DFT results

* diffusion of zirconium in bulk molybdenum: DFT-PBEsol (remark: the same calculation in r2SCAN missed its lab check) Arrhenius activation energy for diffusion, including any point-defect formation term 4.18 eV
* oxygen diffusing along a symmetric Σ3 (111)[1-10] tilt boundary in FCC iridium: DFT-PBEsol (remark: the same calculation in r2SCAN missed its lab check) activation energy for diffusion along [1-10] (including any defect formation energy) 2.60 eV, activation energy for diffusion along [11-2] (including any defect formation energy) 2.60 eV, minimum activation energy over directions, referenced to bulk diffusion -0.05 eV, activation energy of the triple product sδD_gb minus that of bulk diffusion (easiest direction) -0.21 eV
* Ge diffusion along the (11-22)[1-100] symmetric tilt grain boundary in hcp Ru: RPBE (remark: the same calculation in r2SCAN missed its lab check) activation energy for diffusion along [1-100] (including any defect formation energy) 3.59 eV, activation energy for diffusion along [11-2-3] (including any defect formation energy) 3.28 eV, minimum activation energy over directions, referenced to bulk diffusion -0.88 eV, activation energy of the triple product sδD_gb minus that of bulk diffusion (easiest direction) -1.22 eV
* Ar diffusion in bulk fcc Rh: RPBE (remark: the same calculation in r2SCAN missed its lab check) Arrhenius activation energy for diffusion, including any point-defect formation term 2.54 eV
* diffusion of nickel in bulk copper: RPBE (remark: the same calculation in r2SCAN missed its lab check) Arrhenius activation energy for diffusion, including any point-defect formation term 1.98 eV
* O diffusion along the coincidence interface of Ir(111) with TiN(001), surface cell ratio 16:11, misorientation 4.3°, ε1 = 3.6% and ε2 = 0.3% in TiN: DFT-PBEsol (remark: the same calculation in r2SCAN missed its lab check; an idealized interface) activation energy for diffusion along [-101] (including any defect formation energy) 1.65 eV, activation energy for diffusion along [1-21] (including any defect formation energy) 1.65 eV, minimum activation energy over directions, referenced to bulk diffusion -1.00 eV, activation energy of the triple product sδD_gb minus that of bulk diffusion (easiest direction) -3.69 eV